{"formula": "NiAl", "sg": "P3m1", "case": "Fe at the Ni position (FeNi) (site 2 of 3), 16.7% Fe", "xc": "WC", "density of states N(E) averaged over approximately EF ± 0.4 eV [states/eV per atom]": 0.651, "spin polarization P close to the Fermi level [%]": -15.11, "total spin magnetic moment of the cell [μB]": 2.667, "maximum local spin moment [μB]": 2.390}
{"formula": "Zr4C3P", "sg": "R-3m", "case": "neutral N interstitial, 32-atom cell", "xc": "r2SCAN+SOC", "density of states N(E) averaged over approximately EF ± 0.4 eV [states/eV per atom]": 0.174}
{"formula": "Y₂Ni₃ZnGe₄", "sg": "P4̄m2", "xc": "r2SCAN", "density of states N(E) averaged over approximately EF ± 0.4 eV [states/eV per atom]": 0.378}
{"formula": "C40 TaSi₂", "case": "Na at the Si position (NaSi), 5.56% Na", "xc": "HSE06", "density of states N(E) averaged over approximately EF ± 0.4 eV [states/eV per atom]": 0.228}
{"formula": "NiAs-type AlP", "sg": "P63/mmc", "case": "Si substituting for P, 4.17% Si", "xc": "HISS", "density of states N(E) averaged over approximately EF ± 0.4 eV [states/eV per atom]": 0.082}
{"formula": "RhPdO2", "sg": "R-3m", "xc": "PBEsol", "density of states N(E) averaged over approximately EF ± 0.4 eV [states/eV per atom]": 0.273}
{"formula": "CrMoRu₆Al₄", "sg": "Amm2", "xc": "PBEsol", "density of states N(E) averaged over approximately EF ± 0.4 eV [states/eV per atom]": 0.498, "spin polarization P close to the Fermi level [%]": 32.44, "maximum local spin moment [μB]": 1.364, "energy of mixing ΔE_mix (reference states: CrRu₃Al₂ and MoRu₃Al₂, both in space group Cmmm) [meV per atom]": -3.768}
{"formula": "Mg₄SnSb", "sg": "P4/mmm", "case": "neutral Sb-site vacancy (VSb), 48-atom cell", "xc": "PBEsol", "remark": "doubtful", "density of states N(E) averaged over approximately EF ± 0.4 eV [states/eV per atom]": 0.347}
{"formula": "MoRu6Al5", "sg": "Immm", "case": "Ir substituting for Ru (next to 7 Al and 1 Mo), 1 in 12", "xc": "r2SCAN", "density of states N(E) averaged over approximately EF ± 0.4 eV [states/eV per atom]": 0.412}
{"formula": "MnRhSi", "sg": "Pnma", "xc": "r2SCAN", "density of states N(E) averaged over approximately EF ± 0.4 eV [states/eV per atom]": 0.323, "spin polarization P close to the Fermi level [%]": -19.04, "maximum local spin moment [μB]": 3.846}
{"formula": "V₃Ta₂NbC₆", "sg": "P4mm", "xc": "r2SCAN", "density of states N(E) averaged over approximately EF ± 0.4 eV [states/eV per atom]": 0.454}
{"formula": "SrAg2BiF8", "sg": "P-1", "case": "neutral F vacancy (next to 1 Ag), 36-atom cell", "xc": "HISS", "density of states N(E) averaged over approximately EF ± 0.4 eV [states/eV per atom]": 0.368}
{"formula": "Pd₈AgZn₂", "sg": "C2/m", "xc": "LDA", "density of states N(E) averaged over approximately EF ± 0.4 eV [states/eV per atom]": 0.820}
{"formula": "TaVSi₂As₂", "sg": "P4mm", "case": "Cr at the vanadium position (Cr_V), 1 in 4", "xc": "HISS", "density of states N(E) averaged over approximately EF ± 0.4 eV [states/eV per atom]": 0.162, "spin polarization P close to the Fermi level [%]": -22.38, "total spin magnetic moment of the cell [μB]": 3.24, "maximum local spin moment [μB]": 2.936}
{"formula": "D0c Pt₃Al", "case": "Pd at the Al position (PdAl), 12.5% Pd", "xc": "PBEsol", "density of states N(E) averaged over approximately EF ± 0.4 eV [states/eV per atom]": 0.743}
{"formula": "Rh3CuAl2", "sg": "P4/mmm", "case": "neutral Cu-on-Rh antisite (8-fold site), 24-atom cell", "xc": "vdW-DF-cx", "density of states N(E) averaged over approximately EF ± 0.4 eV [states/eV per atom]": 0.444}
{"formula": "Ti₂TaRu₄Al", "sg": "P4/mmm", "xc": "r2SCAN", "density of states N(E) averaged over approximately EF ± 0.4 eV [states/eV per atom]": 0.166}
{"formula": "Nb₂WCN₂", "sg": "P6̄m2", "case": "P at the N position (PN), 1 in 8", "xc": "HSE06", "density of states N(E) averaged over approximately EF ± 0.4 eV [states/eV per atom]": 0.151}
{"formula": "Ca₃Cu₂", "sg": "P4/mbm", "case": "Zn at the Cu position (ZnCu), 1 in 12", "xc": "r2SCAN", "density of states N(E) averaged over approximately EF ± 0.4 eV [states/eV per atom]": 0.646}
{"formula": "Ti₂TaSn", "sg": "P4₂/mmc", "case": "neutral Ti-on-Ta antisite (TiTa), 32-atom cell", "xc": "OFR2", "density of states N(E) averaged over approximately EF ± 0.4 eV [states/eV per atom]": 1.383}
{"formula": "TaV₃Te₈", "sg": "P6̄m2", "case": "neutral Te-site vacancy (v_Te) (site 2 of 4), 36-atom cell", "xc": "LDA", "density of states N(E) averaged over approximately EF ± 0.4 eV [states/eV per atom]": 0.619, "spin polarization P close to the Fermi level [%]": -14.66, "total spin magnetic moment of the cell [μB]": 7.601, "maximum local spin moment [μB]": 1.067}
{"formula": "Ba₂SrSn₂Sb₄", "sg": "C2/m", "xc": "PBEsol", "density of states N(E) averaged over approximately EF ± 0.4 eV [states/eV per atom]": 0.373}
{"formula": "Co₄N", "sg": "Pm3̄m", "case": "Sb at the Co position (SbCo) (12-fold site), 1 in 28", "xc": "PBEsol", "density of states N(E) averaged over approximately EF ± 0.4 eV [states/eV per atom]": 1.177, "spin polarization P close to the Fermi level [%]": -63.54, "total spin magnetic moment of the cell [μB]": 39.12, "maximum local spin moment [μB]": 1.928}
{"formula": "TaPd₂", "sg": "Immm", "case": "Ag at the Pd position (AgPd), 1 in 18", "xc": "PBEsol", "density of states N(E) averaged over approximately EF ± 0.4 eV [states/eV per atom]": 0.571}
{"formula": "MgRuSi₄", "sg": "Fmmm", "case": "neutral Mg-site vacancy (VMg), 24-atom cell", "xc": "WC", "density of states N(E) averaged over approximately EF ± 0.4 eV [states/eV per atom]": 0.234}
{"formula": "Pd3NiSi4", "sg": "Pm", "case": "Ge substituting for Si (site 2 of 4), 1 in 16", "xc": "optB86b-vdW", "density of states N(E) averaged over approximately EF ± 0.4 eV [states/eV per atom]": 0.298}
{"formula": "SrPdTe", "sg": "P6̄m2", "case": "neutral Sr-site vacancy (VSr) (site 1 of 2), 36-atom cell", "xc": "PBEsol", "density of states N(E) averaged over approximately EF ± 0.4 eV [states/eV per atom]": 0.172}
{"formula": "TiVMo₂N₄", "sg": "P3m1", "xc": "HSE06", "density of states N(E) averaged over approximately EF ± 0.4 eV [states/eV per atom]": 0.382}
{"formula": "IrCoNiAl3", "sg": "P3m1", "xc": "r2SCAN", "density of states N(E) averaged over approximately EF ± 0.4 eV [states/eV per atom]": 0.264, "spin polarization P close to the Fermi level [%]": 33.49, "maximum local spin moment [μB]": 1.185}
{"formula": "La₆Sn₂NO", "sg": "Fm3̄m", "case": "Al at the Sn position (AlSn), 1 in 8", "xc": "vdW-DF3-opt2", "density of states N(E) averaged over approximately EF ± 0.4 eV [states/eV per atom]": 0.728}
{"formula": "Pd₅Se₄", "sg": "P2₁/c", "xc": "vdW-DF2", "density of states N(E) averaged over approximately EF ± 0.4 eV [states/eV per atom]": 0.440}
{"formula": "HfTaNb₂C₄", "sg": "R3m", "case": "P at the C position (PC) (next to 3 Hf and 3 Nb), 1 in 16", "xc": "SCAN+rVV10", "density of states N(E) averaged over approximately EF ± 0.4 eV [states/eV per atom]": 0.269}